Computed values

[r2SCAN meta-GGA] PtBa₂As₂ (C2/m), Te substitutional on As (TeAs) (3-fold site), 1 in 12: density of states within about 0.4 eV of the Fermi level = 0.372 states/eV per atom
[r2SCAN meta-GGA] Ge₃Bi₂S₆ (Cm), As substitutional on S (AsS) (site 3 of 6), 1 in 18: density of states within about 0.4 eV of the Fermi level = 0.153 states/eV per atom
[GGA-PBEsol] Al₆RhNi₂Co₂Ru (Pmm2): density of states within about 0.4 eV of the Fermi level = 0.416 states/eV per atom, spin polarisation near the Fermi level = 0.81 %, shear modulus (Hill average) = 100.1 GPa, Young's modulus (Hill average) = 255.4 GPa, highest zone-centre vibration of the computed cell = 421.1 cm⁻¹, largest spin moment on one atom = 0.445 μB
[r2SCAN meta-GGA] calcium nickel nitride (P4₂/mmc): density of states within about 0.4 eV of the Fermi level = 0.462 states/eV per atom
[GGA-PBEsol] orthorhombic VCaO₃ (Pnma), Cl substitutional on O (Cl_O) (5-fold site), 8.33% Cl: density of states within about 0.4 eV of the Fermi level = 0.428 states/eV per atom, spin polarisation near the Fermi level = 43.80 %, net spin moment of the cell = 3.885 μB, largest spin moment on one atom = 0.806 μB
[v2-sregTM] MgAg14Al (Amm2), neutral H interstitial, 32-atom cell: density of states within about 0.4 eV of the Fermi level = 0.291 states/eV per atom
[r2SCAN+SOC] Ti4Pt3 (R-3), neutral H interstitial, 28-atom cell: density of states within about 0.4 eV of the Fermi level = 0.941 states/eV per atom
[HSE06 hybrid DFT] Nb₂TaC₂ (R-3m), Mo substitutional on Nb (MoNb), 1 in 14: density of states within about 0.4 eV of the Fermi level = 0.333 states/eV per atom
[r2SCAN meta-GGA] CuCaSb (P6₃/mmc), Bi substitutional on Ca (BiCa), 1 in 8: density of states within about 0.4 eV of the Fermi level = 0.229 states/eV per atom
[HSE06 hybrid DFT] NiMgSi (P4/nmm), neutral Si-on-Mg antisite (SiMg), 48-atom cell: density of states within about 0.4 eV of the Fermi level = 0.356 states/eV per atom
[r2SCAN+SOC] cubic perovskite MoBaO₃ (Pm-3m), K substitutional on Ba (KBa), 25% K: density of states within about 0.4 eV of the Fermi level = 0.367 states/eV per atom
[GGA-PBEsol] VSrO₂H (P4/mmm), Mn substitutional on vanadium (Mn_V), 1 in 8 (remark: doubtful): density of states within about 0.4 eV of the Fermi level = 0.403 states/eV per atom, spin polarisation near the Fermi level = -0.24 %, net spin moment of the cell = 6.472 μB, largest spin moment on one atom = 2.502 μB
[r2SCAN meta-GGA] Zr₃Hf₅C₈ (P3m1): density of states within about 0.4 eV of the Fermi level = 0.186 states/eV per atom
[OFR2] Sn₇Rh₃ (Im-3m): density of states within about 0.4 eV of the Fermi level = 0.392 states/eV per atom
[vdW-DF2] NiDySb₂ (P4/nmm): density of states within about 0.4 eV of the Fermi level = 1.295 states/eV per atom, spin polarisation near the Fermi level = -57.99 %, largest spin moment on one atom = 4.470 μB
[HSE06 hybrid DFT] RhMg₄Ca (Pmma), neutral Mg vacancy defect (VMg) (5-fold site), 24-atom cell: density of states within about 0.4 eV of the Fermi level = 0.431 states/eV per atom